Computed values

Calculations on the reaction Ti(CH3C(CH2)CH3)(N(CH3)2)2Cl* → Ti(N(CH3)2)2Cl* + CH3C(CH2)CH3* on Al-terminated γ-TiAl(110) with harmonic transition-state theory on optB88-vdW//rev-vdW-DF2 (remark: the same calculation in rev-vdW-DF2 missed its lab check on barriers; the program warned about an electronic state) yield a log10 of the forward rate constant in s⁻¹ (200 °C) of 8.2, a log10 of the forward rate constant in s⁻¹ (300 °C) of 9.3, a log10 of the forward rate constant in s⁻¹ (400 °C) of 10.0 and a log10 of the backward rate constant in s⁻¹ (300 °C, per site at unit coverages) of 1.1.

Calculations on O₃* → O₂* + O* on Ru(101̄5) with harmonic transition-state theory on RPBE//rev-vdW-DF2 (remark: it probably has a faster way to split; no saddle, as the path falls straight to the products; further bonds break past the saddle) yield a log10 of the forward rate constant in s⁻¹ (200 °C) of 8.5, a log10 of the forward rate constant in s⁻¹ (300 °C) of 9.2, a log10 of the forward rate constant in s⁻¹ (400 °C) of 9.6, a log10 of the backward rate constant in s⁻¹ (300 °C, per site at unit coverages) of -18.0 and a log10 of the reaction probability per collision from the gas (300 °C) of 0.0.

Calculations on the ligand-loss step Al(CH₃CH(CH₂)CH₃)3Cl(ad) → Al(CH₃CH(CH₂)CH₃)2Cl(ad) + CH₃CH(CH₂)CH₃(ad) on the Al/Sc-terminated Al₃Sc(111) slab with harmonic transition-state theory on optB88-vdW//rev-vdW-DF2 (remark: the same calculation in rev-vdW-DF2 missed its lab check on barriers) yield a log10 of the forward rate constant in s⁻¹ (200 °C) of 3.7, a log10 of the forward rate constant in s⁻¹ (300 °C) of 5.4, a log10 of the forward rate constant in s⁻¹ (400 °C) of 6.5 and a log10 of the backward rate constant in s⁻¹ (300 °C, per site at unit coverages) of 0.0.

Calculations on CO* dissociation to C* and O* on RuAl(100) terminated by Al with harmonic transition-state theory on optB88-vdW//rev-vdW-DF2 (remark: the same calculation in rev-vdW-DF2 missed its lab check on barriers) yield a log10 of the forward rate constant in s⁻¹ (200 °C) of 5.3, a log10 of the forward rate constant in s⁻¹ (300 °C) of 6.3, a log10 of the forward rate constant in s⁻¹ (400 °C) of 7.0, a log10 of the backward rate constant in s⁻¹ (300 °C, per site at unit coverages) of 2.1 and a log10 of the reaction probability per collision from the gas (300 °C) of -1.7.

With harmonic transition-state theory on r2SCAN+rVV10//rev-vdW-DF2, we obtain for SiHCl₂* → SiCl₂* + H* on Rh(211) (remark: the same calculation in rev-vdW-DF2 missed its lab check on barriers; the saddle is mainly another motion than the bond's breaking; the slab's lower magnetic state isn't used) a log10 of the forward rate constant in s⁻¹ (200 °C) of 10.3, a log10 of the forward rate constant in s⁻¹ (300 °C) of 10.7, a log10 of the forward rate constant in s⁻¹ (400 °C) of 11.0 and a log10 of the backward rate constant in s⁻¹ (300 °C, per site at unit coverages) of 1.3.

Calculations on the reaction Al(C2H5)2Br* → Al(C2H5)2* + Br* on Al-terminated Al3Ta(110) with harmonic transition-state theory on optB88-vdW//rev-vdW-DF2 (remark: the same calculation in rev-vdW-DF2 missed its lab check on barriers) yield a log10 of the forward rate constant in s⁻¹ (200 °C) of 8.4, a log10 of the forward rate constant in s⁻¹ (300 °C) of 9.1, a log10 of the forward rate constant in s⁻¹ (400 °C) of 9.6, a log10 of the backward rate constant in s⁻¹ (300 °C, per site at unit coverages) of 11.2 and a log10 of the reaction probability per collision from the gas (300 °C) of 0.0.

Calculations on loss of one I atom from adsorbed SiFI₃ to the surface, forming SiFI₂* and I*, on Si-terminated Mo₃Si(110) with harmonic transition-state theory on r2SCAN+rVV10//rev-vdW-DF2 (remark: the same calculation in rev-vdW-DF2 missed its lab check on barriers; the barrier may be too low, as DFT didn't follow the whole path) yield a log10 of the forward rate constant in s⁻¹ (200 °C) of 10.8, a log10 of the forward rate constant in s⁻¹ (300 °C) of 11.1, a log10 of the forward rate constant in s⁻¹ (400 °C) of 11.3, a log10 of the backward rate constant in s⁻¹ (300 °C, per site at unit coverages) of 6.1 and a log10 of the reaction probability per collision from the gas (300 °C) of 0.0.

Calculations on loss of one Br atom from adsorbed SiH₃Br to the surface, forming SiH₃* and Br*, on Si-terminated Mo₅Si₃(110) with harmonic transition-state theory on r2SCAN+rVV10//rev-vdW-DF2 (remark: the same calculation in rev-vdW-DF2 missed its lab check on barriers; the barrier may be too low, as DFT didn't follow the whole path; it probably has a faster way to split) yield a log10 of the forward rate constant in s⁻¹ (200 °C) of 5.5, a log10 of the forward rate constant in s⁻¹ (300 °C) of 6.8, a log10 of the forward rate constant in s⁻¹ (400 °C) of 7.6, a log10 of the backward rate constant in s⁻¹ (300 °C, per site at unit coverages) of -1.8 and a log10 of the reaction probability per collision from the gas (300 °C) of 0.0.

With harmonic transition-state theory on RPBE//rev-vdW-DF2, we obtain for the reaction CH₃CH₂OH* + I* → CH₃CH₂O* + HI* on the Mo(110) surface a log10 of the forward rate constant in s⁻¹ (200 °C, per site at unit coverages) of -0.7, a log10 of the forward rate constant in s⁻¹ (300 °C, per site at unit coverages) of 1.7, a log10 of the forward rate constant in s⁻¹ (400 °C, per site at unit coverages) of 3.3 and a log10 of the backward rate constant in s⁻¹ (300 °C, per site at unit coverages) of 9.0.

With harmonic transition-state theory on optB88-vdW//rev-vdW-DF2, we obtain for loss of one H atom from adsorbed Si₃H₈ to the surface, forming SiH₃SiHSiH₃* and H*, on Si-terminated TaSi₂(101̄2) (remark: the same calculation in rev-vdW-DF2 missed its lab check on barriers; the barrier may be too low, as DFT didn't follow the whole path; it probably has a faster way to split) a log10 of the forward rate constant in s⁻¹ (200 °C) of 10.5, a log10 of the forward rate constant in s⁻¹ (300 °C) of 11.2, a log10 of the forward rate constant in s⁻¹ (400 °C) of 11.6 and a log10 of the reaction probability per collision from the gas (300 °C) of 0.0.

Calculations on CH₃CH₂OH* → CH₃CHOH* + H* on Cu(111) with harmonic transition-state theory on r2SCAN+rVV10//rev-vdW-DF2 (remark: the same calculation in rev-vdW-DF2 missed its lab check on barriers) yield a log10 of the forward rate constant in s⁻¹ (200 °C) of -0.3, a log10 of the forward rate constant in s⁻¹ (300 °C) of 2.0, a log10 of the forward rate constant in s⁻¹ (400 °C) of 3.5, a log10 of the backward rate constant in s⁻¹ (300 °C, per site at unit coverages) of 8.4 and a log10 of the reaction probability per collision from the gas (300 °C) of -8.5.

With harmonic transition-state theory on optB88-vdW//rev-vdW-DF2, we obtain for the reaction chain-C6* → CCCCC* + C* on Co/Si-terminated CoSi(100) (chain-C6: a chain of bare carbon atoms) (remark: the same calculation in rev-vdW-DF2 missed its lab check on barriers; the barrier may be far too high, as the path may not begin at the reactant's lowest pose) a log10 of the forward rate constant in s⁻¹ (200 °C) of -5.6, a log10 of the forward rate constant in s⁻¹ (300 °C) of -2.5 and a log10 of the forward rate constant in s⁻¹ (400 °C) of -0.3.

Calculations on the reaction MoO2(NH3)Cl* → MoO2(HCl)(NH2)* on Mo/N-terminated β-Mo2N(001) with harmonic transition-state theory on RPBE//rev-vdW-DF2 (remark: only an estimate, as no saddle converged) yield a log10 of the forward rate constant in s⁻¹ (200 °C) of -1.0, a log10 of the forward rate constant in s⁻¹ (300 °C) of 1.5 and a log10 of the forward rate constant in s⁻¹ (400 °C) of 3.3.

With harmonic transition-state theory on r2SCAN+rVV10//rev-vdW-DF2, we obtain for the elementary step SiHBr₃* → SiBr₃* + H* on the Si-terminated (210) surface of TiSi (cell with b < c < a) (remark: the same calculation in rev-vdW-DF2 missed its lab check on barriers; it probably has a faster way to split) a log10 of the forward rate constant in s⁻¹ (200 °C) of 12.7, a log10 of the forward rate constant in s⁻¹ (300 °C) of 12.7, a log10 of the forward rate constant in s⁻¹ (400 °C) of 12.7, a log10 of the backward rate constant in s⁻¹ (300 °C, per site at unit coverages) of 9.4 and a log10 of the reaction probability per collision from the gas (300 °C) of 0.0.

Calculations on CHCHCHCHCHO* → CCHCHCHCHO* + H* on Ni(111) with harmonic transition-state theory on r2SCAN+rVV10//rev-vdW-DF2 (remark: the same calculation in rev-vdW-DF2 missed its lab check on barriers) yield a log10 of the forward rate constant in s⁻¹ (200 °C) of 6.7, a log10 of the forward rate constant in s⁻¹ (300 °C) of 7.9, a log10 of the forward rate constant in s⁻¹ (400 °C) of 8.8 and a log10 of the backward rate constant in s⁻¹ (300 °C, per site at unit coverages) of 8.0.

Calculations on the surface reaction CNH₂_ads → NH₂_ads + C_ads at the Al/Rh-terminated (110) surface of RhAl with harmonic transition-state theory on RPBE//rev-vdW-DF2 yield a log10 of the forward rate constant in s⁻¹ (200 °C) of -4.5, a log10 of the forward rate constant in s⁻¹ (300 °C) of -1.4, a log10 of the forward rate constant in s⁻¹ (400 °C) of 0.8 and a log10 of the backward rate constant in s⁻¹ (300 °C, per site at unit coverages) of 9.7.

Calculations on the reaction Ir(MeCp)(chd)* → Ir(cyclo[C(CH2)CHCHCHCH])(chd)* + H* on Ir(211) (chd: 1,3-cyclohexadiene) with harmonic transition-state theory on r2SCAN+rVV10//rev-vdW-DF2 (remark: the same calculation in rev-vdW-DF2 missed its lab check on barriers) yield a log10 of the forward rate constant in s⁻¹ (200 °C) of -0.6, a log10 of the forward rate constant in s⁻¹ (300 °C) of 1.8, a log10 of the forward rate constant in s⁻¹ (400 °C) of 3.5 and a log10 of the reaction probability per collision from the gas (300 °C) of 0.0.

With harmonic transition-state theory on optB88-vdW//rev-vdW-DF2, we obtain for the reaction CH2CHCHCH2* → CH2CHCHCH* + H* on Al-terminated θ-CuAl2(001) (remark: the same calculation in rev-vdW-DF2 missed its lab check on barriers) a log10 of the forward rate constant in s⁻¹ (200 °C) of -3.4, a log10 of the forward rate constant in s⁻¹ (300 °C) of -0.4, a log10 of the forward rate constant in s⁻¹ (400 °C) of 1.7, a log10 of the backward rate constant in s⁻¹ (300 °C, per site at unit coverages) of 1.9 and a log10 of the reaction probability per collision from the gas (300 °C) of -2.5.

With harmonic transition-state theory on RPBE//rev-vdW-DF2, we obtain for the bond-breaking step that turns adsorbed CH₂C(NH)NH₂ into adsorbed CH₂C(N)NH₂ plus hydrogen adatom on Ni/Si-terminated NiSi(111) a log10 of the forward rate constant in s⁻¹ (200 °C) of 2.8, a log10 of the forward rate constant in s⁻¹ (300 °C) of 4.6, a log10 of the forward rate constant in s⁻¹ (400 °C) of 5.9 and a log10 of the backward rate constant in s⁻¹ (300 °C, per site at unit coverages) of 0.2.

Calculations on the reaction chd* → cyclo[CH2CHCHCHCHCH]* + H* on W(110) (chd: 1,3-cyclohexadiene) with harmonic transition-state theory on optB88-vdW//rev-vdW-DF2 (remark: the same calculation in rev-vdW-DF2 missed its lab check on barriers) yield a log10 of the forward rate constant in s⁻¹ (200 °C) of 11.7, a log10 of the forward rate constant in s⁻¹ (300 °C) of 12.0, a log10 of the forward rate constant in s⁻¹ (400 °C) of 12.2, a log10 of the backward rate constant in s⁻¹ (300 °C, per site at unit coverages) of 6.2 and a log10 of the reaction probability per collision from the gas (300 °C) of 0.0.

Calculations on the TaN(101̄1) surface reaction CH₃I* → CH₃* + I* (ε phase, N-terminated slab) with harmonic transition-state theory on optB88-vdW//rev-vdW-DF2 (remark: the same calculation in rev-vdW-DF2 missed its lab check on barriers) yield a log10 of the forward rate constant in s⁻¹ (200 °C) of 8.2, a log10 of the forward rate constant in s⁻¹ (300 °C) of 9.0, a log10 of the forward rate constant in s⁻¹ (400 °C) of 9.5, a log10 of the backward rate constant in s⁻¹ (300 °C, per site at unit coverages) of -10.5 and a log10 of the reaction probability per collision from the gas (300 °C) of 0.0.

With harmonic transition-state theory on optB88-vdW//rev-vdW-DF2, we obtain for the reaction SiClF2* → SiClF* + F* on Si-terminated tetragonal WSi2(112) (remark: the same calculation in rev-vdW-DF2 missed its lab check on barriers; the surface itself rearranges) a log10 of the forward rate constant in s⁻¹ (200 °C) of 7.8, a log10 of the forward rate constant in s⁻¹ (300 °C) of 8.6, a log10 of the forward rate constant in s⁻¹ (400 °C) of 9.1 and a log10 of the backward rate constant in s⁻¹ (300 °C, per site at unit coverages) of 7.8.

Calculations on the bond-breaking step that turns adsorbed AlH₂Cl into adsorbed AlHCl plus hydrogen adatom on Al/Ir-terminated IrAl(110) with harmonic transition-state theory on rev-vdW-DF2 (remark: this method missed its lab check on barriers; a bond is so stretched that an adsorbate may be little more than its pieces) yield a log10 of the forward rate constant in s⁻¹ (200 °C) of 13.0, a log10 of the forward rate constant in s⁻¹ (300 °C) of 13.1, a log10 of the forward rate constant in s⁻¹ (400 °C) of 13.1 and a log10 of the backward rate constant in s⁻¹ (300 °C, per site at unit coverages) of 10.2.

With harmonic transition-state theory on rev-vdW-DF2, we obtain for the reaction CH3CH* → CH3* + CH* on Ni-terminated δ-Ni2Si(100) (axes b < a < c) (remark: this method missed its lab check on barriers) a log10 of the forward rate constant in s⁻¹ (200 °C) of 0.8, a log10 of the forward rate constant in s⁻¹ (300 °C) of 2.9, a log10 of the forward rate constant in s⁻¹ (400 °C) of 4.5 and a log10 of the backward rate constant in s⁻¹ (300 °C, per site at unit coverages) of 5.3.